Simulation summary

We ran DFT-HSE06 on W2S5O in C2/m (remark: doubtful: it relaxed to a cell whose proportions differ from the given one's by over 8%) and found that its V/N is 29.2 Å^3/atom.
We ran TM on Nb₂PbBaN₂O₄ in #107 and found that its hole eff. mass (directional harmonic avg.) is 0.632 m_0.
When Ba2AuP in Fm-3m (-1.5% biaxial strain in the (111) plane) is calculated with DFT-r2SCAN, the ε(0) is 32.2.
When HfSi₂ in #180 is calculated with DFT-r2SCAN, the cell parameter a is 4.939 Å, the c-axis length is 6.822 Å, the ρ is 8.112 g/cc and the avg. NN distance rNN is 2.666 Å. Measurements on HfSi2 (Cmcm) find a density of 8.03 g/cm³ (theoretical density).